Simulation summary

| compound | symmetry | method | remark | result |
|---|---|---|---|---|
| Sc₄GeTe₃ | Cmmm | r²SCAN | - | elongation of the equilibrium crystal habit 1.07; flatness of the equilibrium crystal habit 1.01; percentage of total facet area from the dominant form in the equilibrium morphology 68 %; area-weighted mean surface energy from the Wulff construction 0.502 J m-2; energy of formation for a particle 5 nanometres in size -1.154 eV/atom; sphericity of the Wulff shape 0.81 |
| Fe₃Ni₄Al | I4/mmm | r²SCAN | - | elongation of the equilibrium crystal habit 1; flatness of the equilibrium crystal habit 1.01; area-weighted mean surface energy from the Wulff construction 2.20 J m-2; energy of formation for a particle 5 nanometres in size -0.010 eV/atom; sphericity of the Wulff shape 0.94 |
| Ca₂Zn₃Ge | Pmc2₁ | r²SCAN+rVV10 | - | elongation of the equilibrium crystal habit 1.16; flatness of the equilibrium crystal habit 1.09; percentage of total facet area from the dominant form in the equilibrium morphology 39 %; area-weighted mean surface energy from the Wulff construction 1.012 J m-2; energy of formation for a particle 5 nanometres in size -0.292 eV/atom; sphericity of the Wulff shape 0.93 |
| In₂BiTe | I4₁/amd | r²SCAN+rVV10 | - | elongation of the equilibrium crystal habit 1; flatness of the equilibrium crystal habit 1.06; area-weighted mean surface energy from the Wulff construction 0.461 J m-2; energy of formation for a particle 5 nanometres in size -0.097 eV/atom; sphericity of the Wulff shape 0.90 |
| Er₂CBi | P6₃/mmc | r²SCAN | - | elongation of the equilibrium crystal habit 1.28; flatness of the equilibrium crystal habit 1; area-weighted mean surface energy from the Wulff construction 1.08 J m-2; energy of formation for a particle 5 nanometres in size -0.588 eV/atom |
| TiGaAl₂ | I4/mmm | r²SCAN | - | elongation of the equilibrium crystal habit 1.04; flatness of the equilibrium crystal habit 1; area-weighted mean surface energy from the Wulff construction 1.634 J m-2; energy of formation for a particle 5 nanometres in size -0.235 eV/atom; sphericity of the Wulff shape 0.93 |
| Nb8Rh | I4/mmm | r²SCAN | - | elongation of the equilibrium crystal habit 1.03; flatness of the equilibrium crystal habit 1; percentage of total facet area from the dominant form in the equilibrium morphology 36.8 %; area-weighted mean surface energy from the Wulff construction 2.41 J m-2; energy of formation for a particle 5 nanometres in size 0.174 eV/atom; sphericity of the Wulff shape 0.95 |
| Ni₃Si₄ | R3̄m | r²SCAN | with most of the surface rearranged | elongation of the equilibrium crystal habit 1.01; flatness of the equilibrium crystal habit 1; percentage of total facet area from the dominant form in the equilibrium morphology 36 %; area-weighted mean surface energy from the Wulff construction 1.498 J m-2; energy of formation for a particle 5 nanometres in size -0.222 eV/atom; sphericity of the Wulff shape 0.94 |